DFT results

We ran r²SCAN ΔSCF on r²SCAN+rVV10 geometries on a surface Ga atom (bonded to 4 O; 4.7 Å below the adsorbate-free surface's top heavy atom) beside the adsorbed product of the step O-Mg(C5H5)* + H2O → O-Mg(OH)* + CpH (earlier: MgCp2 binds at O-H and loses Cp as CpH) on non-crystalline InGaZnO4 carrying 6.9 OH per nm² of surface (adsorbed at a surface density of 0.86 × 10¹⁴ per cm²) (remark: its lab check passed, but had no case like this; one small patch, and a learned potential made the glass; the surface is metastable, as it has a lower form; its calibration, in a metal, may not carry over; the product may have lower forms) and found that its Ga 2p3/2 core-level binding energy (CLBE, from the surface's pre-adsorption vacuum level, aligned to one measured peak) is 1121.50 eV. We ran PBEsol ΔSCF on r²SCAN+rVV10 geometries on a surface Ga atom (bonded to 3 N and Cl; 2.1 Å below the surface's top heavy atom; one of 12 alike) of GaN(0001) slab with three Cl adatoms per four first-layer Ga atoms (remark: its lab check passed, but had no case like this; the slab has an unscreened polarization field; its calibration, in a metal, may not carry over) and found that its EB(Ga 2p3/2) (E_vac = 0, calibrated to one experimental line) is 1123.61 eV.